Simulation summary

[rev-vdW-DF2 on r²SCAN+rVV10 geometries] amorphous MgSiO3, one Ne atom, at one cell's bottleneck, in a ring of 2 Mg, 3 Si and 5 O atoms, centred 2.03 Å from the nearest atom of the undisturbed glass, closest contact Ne to O 2.31 Å (remark: not checked against measurements; a learned potential made the glass; bonds of the glass change): energy barrier for permeation from the gas phase to the highest saddle point on the most favourable path through the glass = 1.40 eV, overall diffusion barrier along the optimal minimum-energy path (MEP) through the glass, referenced to the lowest-energy site = 1.29 eV
[PBEsol on HSE06 geometries] monoclinic Ga2O3, (V_{O}–Be_{Ga}) defect complex, charge 0, spin 1/2, on the Ga site with 4 O at a mean 1.84 Å and the O site with 3 Ga at a mean 1.91 Å, about Cs symmetry, nucleus: Ga with 6 O at 1.93 to 2.12 Å, 3.08 Å from the atom with the most spin, mean of 2 alike (remark: this charge is never the stable one): nuclear quadrupole coupling constant (NQCC) of gallium-69 = 11.4 MHz, N↑ − N↓ in the atom's Voronoi cell = 0.005 electrons